Calculated properties

Crystal  Space group  System  Method  Remark  Only stable charge [e]
gallium nitride  -  Li$_\text{i}$–P$_\text{N}$ pair  hybrid DFT (HSE06)  shallow levels aren't counted  1
gallium antimonide  -  Zn$_\text{Ga}$–Zn$_\text{Ga}$ pair  hybrid DFT (HSE06)  shallow levels aren't counted  -2
gallium arsenide  -  Se$_\text{As}$–Mg$_\text{Ga}$ pair  hybrid DFT (HSE06)  shallow levels aren't counted  0
α-tin monoxide  P4/nmm, tetragonal  F$_\text{O}$  hybrid DFT (HSE06)  shallow levels aren't counted  1
diamond-cubic Ge  Fd-3m  interstitial F next to interstitial H  hybrid DFT (HSE06)  shallow levels aren't counted  0
silicon  -  Sn$_\text{Si}$  hybrid DFT (HSE06)  shallow levels aren't counted  0
zinc oxide  -  Zn$_\text{i}$–S$_\text{O}$ pair  hybrid DFT (HSE06)  shallow levels aren't counted  2
cubic indium oxide  -  H$_\text{i}$–Ge$_\text{In}$ pair  hybrid DFT (HSE06)  shallow levels aren't counted  2